r²SCAN gives PtPdMn (space group Pmmm) a magnetization M of 0.39 μB/atom.